First-principles data

amorphous InGaZnO₄ with a low mass density of 5.24 g cm⁻³, In atom (bonded to 5 O at 2.01 to 2.30 Å), melt-quench model no. 6, without defects | HSE06 on r2SCAN geometries (remark: such values missed their lab check, which had only other elements; a learned potential made the glass) | ¹¹⁵In NMR quadrupolar coupling parameter C_Q: -345 MHz
hydroxylated m-HfO₂(1̄11) with 2.3 terminal OH and 2.3 μ-OH per nm², etch step *Hf + *OH + HF(g) → *Hf-F + H2O(g) (HF turning OH into H2O), 1.31 nm² supercell | RPBE//r2SCAN+rVV10 (remark: not checked against measurements; a barrierless path may exist; a higher saddle may lie on the way; a lower path may exist; the saddle covers only a later part of the step) | activation barrier from the start of the path: 0.19 eV | transition state energy with respect to the separated reactants: -0.88 eV
a-Si₂N₂O with NH₂, OH and NH surface densities of 1.7, 3.4 and 3.4 nm⁻², reaction N-H* + SiMe3(NMe2) → N-SiMe3* + HNMe2 (SiMe3(NMe2) = (dimethylamino)trimethylsilane), surface cell area 1.18 nm² | HSE06-D3(BJ)//r2SCAN+rVV10 (remark: r2SCAN+rVV10 missed its lab check on barriers; its edge-sharing tetrahedra may be unusually reactive; one patch of a glass that a learned potential made; the slab has a lower form) | activation energy from the adsorbed state: 1.19 eV | E_TS relative to the separated reactants: 0.34 eV
molybdenum (Mo) (space group Im3̄m, no. 229), sodium impurity atoms dissolved | RPBE on r2SCAN geometries (remark: the same calculation in r2SCAN missed its lab check on differences between solutes) | equilibrium activation energy for diffusion by the vacancy mechanism, relative to its most stable site: 3.71 eV
FeI₂(CO) → FeI₂ + CO (gas phase) | r2SCAN-D4//ωB97X-D3(BJ) (remark: not checked against measurements) | ΔE_diss(0 K): 0.88 eV
the reaction HCOOH* → CHOH* + O* on Ru(0001) | r2SCAN+rVV10//rev-vdW-DF2 (remark: the same calculation in rev-vdW-DF2 missed its lab check) | E_TS − E_IS, with the adsorbed reactant as initial state: 0.55 eV | transition-state energy relative to the gas-phase reactant: -0.47 eV
clean Si₀.₅Ge₀.₅(100)-p(2×2) with buckled dimers, O atom (bonded to C, and to Si of the surface) of intact adsorbed hexafluoroacetylacetone (enol), adsorbate coverage of 0.82 per nm² | r2SCAN on r2SCAN+rVV10 geometries (remark: one random arrangement of the alloy) | ground-state Bader charge of O: -1.38 e | Q_Bader of O (final state, incl. core-hole charge): -0.82 e | increase in the adsorbate's Bader electron population with the core hole (an overestimate of the charge transfer): 0.23
fragmentation of gas-phase BCl(NH₂)⁺ to NH₂⁺ and neutral BCl | ωB97M-V//ωB97X-D3(BJ) (remark: not checked against measurements) | dissociation energy at 0 K: 8.41 eV
IrSi(011) surface reaction SiHOC(CH₃)(CHC(CH₃)(O)) → SiOC(CH₃)(CHC(CH₃)(O)) + H (all species adsorbed, Si termination, axes b < a < c) | rev-vdW-DF2 (remark: not checked against measurements) | reaction energy at infinite separation of the adsorbed species: 0.48 eV
CaTiO₃ (perovskite, 8 f.u. cell, 4 Zr in place of Ti), one quasirandom arrangement, vanishing stress tensor, sp. gr. P1, pseudocubic directions labeled so that a ≤ b ≤ c | DFT-LDA (remark: the same calculation in PBEsol on the r2SCAN+rVV10 structure missed its lab check) | optical dielectric constant ε_opt (E ∥ a): 5.20 | b-axis optical permittivity: 5.26 | high-frequency dielectric constant along c: 5.25
SiC (space group F-43m), in tension along [100], other stresses relaxed | r²SCAN (remark: this method missed its lab check) | ideal strength in tension (first peak of the true stress vs. strain curve): 98.4 GPa | ideal strength normalized by Young's modulus: 0.282
wurtzite Ga₀.₇₅Sc₀.₂₅N doped with 4.17% Lu on the cation sites, zero stress, single Ga₃₄Sc₁₂Lu₂N₄₈ SQS, homogeneous polarization switching via the nonpolar h-BN-like phase | r²SCAN (remark: not checked against measurements) | ΔE_sw (switching barrier): 251.1 meV per formula unit | reaction energy of polarization switching, E_final − E_initial, without dopant rearrangement: 3.5 meV per formula unit | half the switched polarization along c: 118.1 μC/cm²